First-principles data

Ge3TeSe2 [Cmc21] by HSE06+D3 → volume 23.9 Å³/atom
L21 GdPd2In by r²SCAN → bulk modulus 110 GPa
LiGe3SbTe5 [R3m] by HSE → calculated band gap 1.01 eV
Ti4ZnGa3 [Fmmm], (102) surface by r²SCAN → surface energy 1.73 J/m2
Zr2O(PO4)2 [Cmce] by r²SCAN → electronic permittivity by r2SCAN 3.30
TaV [Cmmm] by r²SCAN → density 11.92 g/cm³, energy above competing phases 157 meV/atom, cohesive energy 6.26 eV/atom, states at Fermi level 0.99 per eV per atom
defect chalcopyrite ZnGa2S4 [I-4] by r²SCAN+rVV10 → volume 20.6 Å³/atom
ordered Hg0.125Zn1.875SiO5 [P1], (111) surface by r²SCAN (remark: may be polar) → surface energy 1.04 J/m2
MoB3 [R-3m], Si in dilute solid solution by r²SCAN → heat of solution of Si 2.40 eV, heat of solution of Si at saturation 2.58 eV, change of volume by one atom of Si -2.0 Å³
LaNi4B [P6/mmm], (20-21) surface, without spin polarization by r²SCAN+rVV10 → surface energy 2.10 J/m2
Pt3Sn2Sb [Cmcm] by r²SCAN → formation energy -0.55 eV/atom
Sc8Si7O24(PO4) [Cm] by GGA-PBEsol → net magnetic moment 0.00 μB/atom
Ti4VO8 [P1] by r²SCAN+U → volume 11.5 Å³/atom
La5Au3 [P63/mcm] by r²SCAN → net magnetic moment 0.00 μB/atom
PbZrO4 [P2/c] by r²SCAN → density 7.62 g/cm³, energy above competing phases 35 meV/atom, cohesive energy 5.60 eV/atom
Cs24Pr8Sb15O45(BO3) [P3m1] by r²SCAN (remark: 4f moments left out) → net magnetic moment 0.00 μB/atom